First-principles data

* Ga2NAs (11-20) surface [R3m, no. 160], 3.6 Å film: r²SCAN+rVV10 E_vac − E_VBM 5.71 eV
* ZrPS (100) surface [P4/nmm, no. 129], 7.1 Å film: mBEEF E_vac − E_VBM 4.98 eV
* MgCd2Hg2Te5 [R3m], (11-20) surface, 9.2 Å film: r²SCAN+D4 E_vac − E_VBM 5.45 eV
* ordered Ga0.25Al0.75P0.75As0.25, slab model of the (11-20) surface, about 10 Å thick (on the ordered crystal's own axes), with N for the outermost As: GGA-PBEsol E_vac − E_VBM 5.58 eV
* potassium sodium zinc oxide KNaZnO2 [C2/c, no. 15], (001) surface, 8.9 Å film: SCAN+rVV10 E_vac − E_VBM 3.85 eV
* lithium barium zirconium sulfide Li2Ba2ZrS5 [C2/m, no. 12], (010) surface, 8.0 Å film: HISS+SOC E_vac − E_VBM 5.80 eV
* ordered In0.8Ga0.2As0.6Sb0.4 (010) surface [Cm, no. 8], 6.6 Å film: N12-SX E_vac − E_VBM 4.96 eV
* Sb2SSeI2 [Pm, no. 6], free-standing 2D crystal, 2 layers: r²SCAN+D3(BJ) (remark: doubtful) E_vac − E_VBM 5.69 eV